{"formula": "isolated Rb⁰–Zr⁰ atom pair", "case": "spin treatment: unrestricted, state: lowest found", "xc": "scalar-relativistic r2SCAN", "twice the total spin projection (2S_z) at 2.4 Å": 3, "twice the total spin projection (2S_z) at 2.6 Å": 3, "twice the total spin projection (2S_z) at 2.8 Å": 3, "twice the total spin projection (2S_z) at 3 Å": 3}
{"formula": "isolated Ni⁰–Sr⁰ atom pair", "case": "spin treatment: unrestricted, state: lowest found", "xc": "scalar-relativistic r2SCAN", "twice the total spin projection (2S_z) at 2 Å": 0.00}
{"formula": "isolated Na⁰–Al⁰ atom pair", "case": "spin treatment: unrestricted, state: lowest found", "xc": "scalar-relativistic r2SCAN", "twice the total spin projection (2S_z) at 0.1 Å": 0.00, "twice the total spin projection (2S_z) at 0.125 Å": 0.00, "twice the total spin projection (2S_z) at 0.15 Å": 0.00, "twice the total spin projection (2S_z) at 0.2 Å": 0.00, "twice the total spin projection (2S_z) at 0.25 Å": 0.00, "twice the total spin projection (2S_z) at 0.3 Å": 0.00}
{"formula": "isolated Na⁰–Bi⁰ atom pair", "case": "spin treatment: unrestricted, state: lowest found", "xc": "scalar-relativistic r2SCAN", "twice the total spin projection (2S_z) at 0.3 Å": 0.00, "twice the total spin projection (2S_z) at 0.35 Å": 0.00, "twice the total spin projection (2S_z) at 0.4 Å": 0.00, "twice the total spin projection (2S_z) at 0.45 Å": 0.00, "twice the total spin projection (2S_z) at 0.5 Å": 0.00, "twice the total spin projection (2S_z) at 0.6 Å": 0.00}
{"formula": "an isolated pair of neutral Co and La atoms", "case": "lowest electronic state found, spin-unrestricted", "xc": "scalar-relativistic r2SCAN", "remark": "spin-contaminated, so the true ground state's may differ", "twice the total spin projection (2S_z) at 0.6 Å": 0.00, "twice the total spin projection (2S_z) at 1.4 Å": 0.00, "twice the total spin projection (2S_z) at 1.5 Å": 0.00, "twice the total spin projection (2S_z) at 1.6 Å": 0.00}
{"formula": "isolated Tc⁰–Sn⁰ atom pair", "case": "spin treatment: unrestricted, state: lowest found", "xc": "scalar-relativistic CCSD(T)", "remark": "unlike r2SCAN's", "twice the total spin projection (2S_z) at 1.5 Å": 1}
{"formula": "system of two uncharged Ru atoms in free space", "case": "spin treatment: unrestricted, state: lowest found", "xc": "scalar-relativistic r2SCAN", "twice the total spin projection (2S_z) at 1.4 Å": 0.00, "twice the total spin projection (2S_z) at 1.5 Å": 0.00, "twice the total spin projection (2S_z) at 1.6 Å": 0.00, "twice the total spin projection (2S_z) at 1.8 Å": 0.00, "twice the total spin projection (2S_z) at 2 Å": 4}
{"formula": "an isolated pair of neutral He and F atoms", "case": "lowest electronic state found, spin-unrestricted", "xc": "scalar-relativistic r2SCAN", "twice the total spin projection (2S_z) at 0.05 Å": 1, "twice the total spin projection (2S_z) at 0.07 Å": 1, "twice the total spin projection (2S_z) at 0.1 Å": 1, "twice the total spin projection (2S_z) at 0.125 Å": 1, "twice the total spin projection (2S_z) at 0.15 Å": 1, "twice the total spin projection (2S_z) at 0.2 Å": 1}
{"formula": "isolated He⁰–Mg⁰ atom pair", "case": "spin treatment: unrestricted, state: lowest found", "xc": "scalar-relativistic r2SCAN", "twice the total spin projection (2S_z) at 0.25 Å": 2, "twice the total spin projection (2S_z) at 0.3 Å": 2, "twice the total spin projection (2S_z) at 0.35 Å": 2, "twice the total spin projection (2S_z) at 0.4 Å": 2, "twice the total spin projection (2S_z) at 0.45 Å": 2, "twice the total spin projection (2S_z) at 0.5 Å": 0.00}
{"formula": "isolated Se⁰–Rh⁰ atom pair", "case": "spin treatment: unrestricted, state: lowest found", "xc": "scalar-relativistic r2SCAN", "twice the total spin projection (2S_z) at 0.35 Å": 1, "twice the total spin projection (2S_z) at 0.4 Å": 1, "twice the total spin projection (2S_z) at 0.45 Å": 1, "twice the total spin projection (2S_z) at 0.5 Å": 1, "twice the total spin projection (2S_z) at 0.6 Å": 1, "twice the total spin projection (2S_z) at 0.7 Å": 1}
{"formula": "isolated P⁰–Pt⁰ atom pair", "case": "spin treatment: unrestricted, state: lowest found", "xc": "scalar-relativistic r2SCAN", "twice the total spin projection (2S_z) at 2 Å": 1}
{"formula": "isolated Ar⁰–Zn⁰ atom pair", "case": "spin treatment: unrestricted, state: lowest found", "xc": "scalar-relativistic r2SCAN", "twice the total spin projection (2S_z) at 0.5 Å": 2, "twice the total spin projection (2S_z) at 0.6 Å": 2, "twice the total spin projection (2S_z) at 0.7 Å": 0.00, "twice the total spin projection (2S_z) at 0.8 Å": 0.00, "twice the total spin projection (2S_z) at 0.9 Å": 0.00, "twice the total spin projection (2S_z) at 1 Å": 0.00}